1. AlGa3Sb4 (Cm, No. 8), +2.4% biaxial strain in the (001) plane: MACE-MPA-0 (machine-learned potential) E_strain 8.627 meV/atom, average in-plane stress (tensile positive) 1.900 GPa
2. AlSc5N6 (C2/m, No. 12), -1% uniaxial strain along [100]: DFT (PBE) E_strain 1.311 meV/atom, uniaxial normal stress (compression negative) -3.670 GPa
3. GaInCu2O4 (P-3m1, No. 164), +0.5% uniaxial strain along [0001]: DFT (PBEsol) E_strain 0.319 meV/atom, uniaxial normal stress (compression negative) 1.631 GPa
4. AlGaSb2 (P-4m2, No. 115), +3% uniaxial strain along [110]: PET-OMat-S (machine-learned potential) E_strain 4.771 meV/atom, uniaxial normal stress (compression negative) 1.646 GPa